First-principles data

DFT (PBEsol) predicts that HgZn2S2Te (No. 156) has a formation energy per atom of -0.4 eV/atom. DFT (PBE) gives NbHfPb2O6 (No. 123) (-2% uniaxial strain along [100]) a density of states N(E) averaged over approximately E_F ± 0.2 eV of 0.376 states/eV per atom, a total energy per atom referenced to zero strain of 5.021 meV/atom and an axial stress under uniaxial loading (tensile positive) of -6.006 GPa. WC gives Cr2Br5 (No. 15) a largest local magnetic moment (spin contribution) of 3.411 Bohr magnetons. GFN1-xTB (tight binding) predicts that In2PAs (No. 115) (remark: without LO-TO splitting) has a highest phonon wavenumber at q = 0 (without LO–TO splitting) of 327 cm^-1.